{"compound": "Li4Si2Se3S3", "space_group": "P1, #1", "method": "TASK", "hole mass (harmonic mean over directions) [m_e]": 0.997}
{"compound": "BaKSb", "space_group": "P63/mmc, #194", "method": "PBEsol", "remark": "doubtful: the gap is so narrow that the bands may be inverted", "hole mass (harmonic mean over directions) [m_e]": 0.155}
{"compound": "Pt3Hf2S7Se3", "space_group": "Cm, #8", "method": "r2SCAN+D3(BJ)", "hole mass (harmonic mean over directions) [m_e]": 0.342}
{"compound": "BiSb3S2Te4", "space_group": "Pm, #6", "method": "r2SCAN+D3(BJ)", "remark": "doubtful", "hole mass (harmonic mean over directions) [m_e]": 0.191}